At the r2SCAN+rVV10//rev-vdW-DF2 level, Al(EtCp)I adsorbed on Al/Ni-terminated NiAl(110) (remark: the same calculation in rev-vdW-DF2 missed its lab check; some starts fell apart, so it may be short-lived) shows an energy of formation from Al(s), CH4(g), HI(g) and H2(g) of 4.94 eV.
According to scalar-relativistic r2SCAN, an isolated pair of neutral Na and Ti atoms (lowest electronic state found, spin-unrestricted) has a 2M_S at R = 2.6 Å of 3.
At the transition-state theory on RPBE with r2SCAN+rVV10's prefactor level, a single Re adatom on Re(0001) (remark: the same calculation in r2SCAN+rVV10 missed its lab check on barriers) shows a k_hop per path along the easiest direction (T = 25 °C) of 13000 s⁻¹, a k_hop per path along the easiest direction (T = 100 °C) of 590000 s⁻¹, a k_hop per path along the easiest direction (T = 250 °C) of 4.7e+07 s⁻¹ and a k_hop per path along the easiest direction (T = 400 °C) of 5.3e+08 s⁻¹.
At the PBE0-D3(BJ)/SMD//B3LYP-D4 level, the aqueous cleavage of the Ga-O bond of [Ga(OH)3-OSi(OH)3]⁻ (a cluster model of a silicate of Ga) by F⁻ (1 M etchant, 3 more waters treated explicitly, bond from the metal to the incoming group forms first) (remark: this method missed its lab check; the change with temperature is unreliable; continuum solvation is poor at so high a charge; the metal has fewer neighbors than in many solids, so may react far more easily than its film; the metal may hold too few waters; ωB97M-V's barriers on metals are below measured ones; forms with a further bridge, which can be much lower, were left out) shows a log10(k_Eyring/s⁻¹) per bond at 80 °C with 1 mol/L etchant of 2.2.
At the PBEsol ΔSCF on r2SCAN+rVV10 geometries level, an S atom (bonded to H and C, and to Ti of the surface) of intact adsorbed HexSH on clean TiN(100) surface (θ = 0.86 nm⁻²) (remark: its lab check passed, but had no case like this) shows a binding energy of the S 2p3/2 photoemission line (zero at the Fermi level, calibrated using one measured line) of 164.31 eV.
At the ωB97M-V//ωB97X-D3(BJ) level, the gas-phase dissociation ZnCl2(PMe3) → ZnCl2 + PMe3 (remark: not checked against measurements) shows a bond cleavage energy at 0 K of 1.01 eV.
At the ωB97M-V//ωB97X-D3(BJ) level, the CH2I + Cl⁻ channel of DEA to gaseous CH2ClI (remark: not checked against measurements) shows a thermodynamic threshold energy at 0 K of -0.20 eV.
According to HSE06 on r2SCAN geometries, an O atom (bonded to 3 In; 2.56 Å from the defect) at an O vacancy holding two H (charge +2; as one H on metal and a hydroxyl; the missing O was bonded to 4 In; nearest metals In at 2.1 Å, In at 2.2 Å, In at 2.3 Å, In at 2.6 Å and In at 3.6 Å) in a-InGaO (In:Ga = 2:1) (remark: such values missed their lab check; a learned potential made the glass) has a nuclear quadrupole coupling constant C_Q of ¹⁷O of 5.84 MHz.
According to PBE0-D3(BJ)//ωB97X-D3(BJ), the gas-phase dissociative ionization e⁻ + WO(OMe) → W(OMe)⁺ + O + 2 e⁻ (remark: not checked against measurements) has a thermodynamic threshold energy at 0 K of 14.57 eV.
At the optB88-vdW//r2SCAN+rVV10 level, the reaction Ru(tmm)(CO)3 → Ru(tmm)(CO)2* + CO* (with further changes of bonds; Ru(tmm)(CO)3 = tricarbonyl(trimethylenemethane)ruthenium) on clean NiSi(010) (Pnma setting, b the shortest axis) (1.13 nm² of surface per supercell) (remark: r2SCAN+rVV10 missed its lab check on barriers; a lower, reacted state exists; the adsorbed molecule has a nearly broken bond; the slab has a lower form) shows an activation barrier from the adsorbed state of 0.45 eV.
At the PBE0-D3(BJ)//ωB97X-D3(BJ) level, the gas-phase oxygen transfer MoO2Br2 + CO → MoOBr2 + CO2 (remark: the same calculation in ωB97M-V missed its lab check on transition metals' reaction enthalpies) shows an enthalpy change of the reaction at 298 K of 11.2 kJ/mol.
At the HSE06 ΔSCF on r2SCAN+rVV10 geometries level, a surface Al atom (bonded to 3 N, and to N of the adsorbate; level with the adsorbate-free surface's top heavy atom; one of 3 alike) beside the adsorbed product of the step Hf(NMe2)4 → Hf(NMe2)3* + NMe2* on clean AlN(10-10) surface (θ = 1.08 nm⁻²) (remark: its lab check passed, but had no case like this; its calibration, in a metal, may not carry over; the product may have lower forms) shows a binding energy E_b of the aluminum 2p3/2 level with respect to the vacuum level of the surface without adsorbates (calibrated to one measured line) of 77.86 eV.
At the r2SCAN+rVV10 level, InCl3 adsorbed on fluorinated monoclinic HfO2(-111), with 18.3 F per nm² (coverage 0.76 per nm², intact) (remark: partly dissociated, with a bond stretched by over 18%; the surface is metastable, as it has a lower form; a bond of the surface opens) shows a surface preparation energy (distortion to the adsorption geometry) of 1.90 eV, an energy cost of distorting the adsorbate from its free geometry to its adsorbed geometry of 1.20 eV, an interaction energy (E_int) of the distorted fragments, adsorbate and surface of -4.33 eV, an E_c^nl contribution to E_ads of -0.47 eV, a change in zero-point energy upon adsorption of 0.03 eV and a maximum harmonic frequency of the adsorbate of 411 cm-1.
At the LAK ΔSCF on r2SCAN geometries level, a Ga atom (neighbours O at 1.76, 1.86, 1.90 and 2.13 Å; nearest metal Zn at 2.76 Å; 2.57 Å from the defect) at an O vacancy (charge +2; the missing O was bonded to 1 In and 2 Ga; nearest metals In at 2.1 Å, Ga at 2.6 Å, Ga at 2.6 Å, In at 3.3 Å and Zn at 3.4 Å) in amorphous InGaZnO4 of low density (5.53 g/cm³) (remark: not checked against measurements; a learned potential made the glass; without the cell's charged background, about 0.2 eV higher per unit of positive charge) shows a Ga 2p core-level binding energy shift relative to the Ga average in the defect-free film of 0.89 eV.
At the PBEsol on rescaled r2SCAN geometries level, a free-standing 1.05 nm thick (110) film of ruthenium monoaluminide [Pm-3m, no. 221] (5 atomic planes, ordered array of 7.9 N adatoms per nm² on the upper surface, at 300 K, current flow in the [001] direction) (remark: not checked against measurements; functionals differ widely on its moments) shows a width-normalised Sharvin conductance G_Sh/W of 12.3 G₀/nm, an area-normalized ballistic conductance of 0.904 ×10¹⁵ S/m², a ballistic conductance per unit area normalised by its bulk value of 0.706, a fraction of bulk conductivity at the same constant scattering time of 0.421 and a ballistic conductance relative to the clean film along the same crystal direction of 0.772.
According to PBEsol on rescaled r2SCAN geometries, a free-standing 0.85 nm diameter [100] nanowire of CoSi2 [Fm-3m] (24 atoms per repeat, as Co8Si16) (remark: functionals differ widely on its moments) has a g(E_F), electronic density of states per atom at the Fermi level of 0.430 states/(eV atom).
At the ωB97X-D3(BJ) level, gaseous GaMe2(SiCl3)⁺ (doublet, cation of: dimethyl(trichlorosilyl)gallium) shows a Hirshfeld charge on Ga of 0.59 e, a charge per CH3 ligand (Hirshfeld) of 0.01 e, a Hirshfeld charge on the trichlorosilyl ligand of 0.39 e, a net Hirshfeld spin population at the Ga site of 0.21, a Hirshfeld spin population ρ_spin of each coordinated methyl group of 0.06 and a Hirshfeld spin population on the trichlorosilyl ligand of 0.67.
According to r2SCAN+rVV10, wurtzite AlN with Mg on 8.33% of the cation sites and Zr on 8.33% of the cation sites ((0001) film at -2% biaxial strain, one quasi-random Al40Mg4Zr4N48 cell, single domain) (remark: not checked against measurements) has a piezoelectric coefficient e33 of 1.48 C/m², a piezoelectric coefficient e31 of -0.77 C/m², a piezoelectric coefficient e15 of -0.49 C/m² and an e31,f of -1.27 C/m².
According to r2SCAN-D4//ωB97X-D3(BJ), the gas-phase ion-pair formation e⁻ + SiH3(dmp) → SiH3⁻ + dmp⁺ (rearranged) + e⁻ (dmp: 3-dimethylaminopropyl) (remark: not checked against measurements) has a thermodynamic threshold energy at 0 K of 7.17 eV.
According to r2SCAN+rVV10, free-standing α-Al2O3 in the corundum structure (R-3c, (0001) slab, thickness = 8 cation layers) ((a, b, c) = (4.8, 4.8, 13.0) Å for indexing, 2:1 F-for-O exchange on both faces, 1 O replaced per face per 20 Å² cell) (remark: not checked against measurements) has an average bond length of surface F bonded to 1 cation of 1.63 Å, a Bader charge averaged over surface F atoms with 1 cation–F bond of -0.83 e, an average surface M–F_3c bond length of 1.95 Å, a mean net Bader charge of surface F coordinated to 3 metal atoms of -0.91 e, an average surface M–O_3c bond length of 1.80 Å and a mean net Bader charge of surface O coordinated to 3 metal atoms of -1.65 e.
According to ωB97M-V/C-PCM//B3LYP-D4, the aqueous oxidation of the Si-Si bond of SiH-Si at a corner of a ten-atom cage cut from silicon and capped with H, as on a (111) face (a cluster model of silicon) by peracetic acid (3 further explicit waters, etchant at 1 mol/L, one-step oxidation) (remark: this method missed its lab check) has a Gibbs free energy of the reactant complex relative to the separated reactants at 25 °C of 33.9 kJ/mol, a Gibbs energy of the transition state relative to the separated reactants (2 Si-O bonds form, Si-Si breaks, O-O breaks and H transfer, 25 °C) of 140.1 kJ/mol and a product-complex free energy at 25 °C, referenced to the free reactants of -436.3 kJ/mol.
At the LC-ωPBE-D3(BJ)/SMD//B3LYP-D4 level, the aqueous oxidation of the Si-Si bond of Si(SiH3)F2-SiH3 (a cluster model of silicon) by H2O2 with F⁻ (stepwise oxidation mechanism, with 3 additional explicit waters, etchant as a preformed complex at 1 M) (remark: this method missed its lab check) shows a Gibbs free energy barrier at 25 °C (largest rise from the reactants or any preceding minimum, including off-path minima) of 66.2 kJ/mol and a decadic logarithm of the Eyring–Polanyi rate per bond in s⁻¹ at 25 °C with the pre-formed etchant complex at 1 mol dm⁻³ of 1.2.
According to r2SCAN-D4//ωB97X-D3(BJ), the gas-phase dissociative electron attachment e⁻ + MoOCl(NMe2) → MoCl(NMe2) + O⁻ (remark: not checked against measurements; a ground state's spin is unsure) has a thermodynamic threshold energy at 0 K of 5.15 eV.
At the rev-vdW-DF2 level, the band of the scissor of BH2 bonded to two Si (one mode per cell) at the reacting site after the step B2H6(g) → BH3* + BH3(g) (at the two atoms of one dimer (bare Si and bare Si)) on otherwise hydrogen-saturated 2×1 silicon (001) surface (computational cell 2.4 nm² in area) (remark: not checked against measurements; the product may have lower forms) shows an infrared band strength per cell for out-of-plane polarisation of 14 km/mol.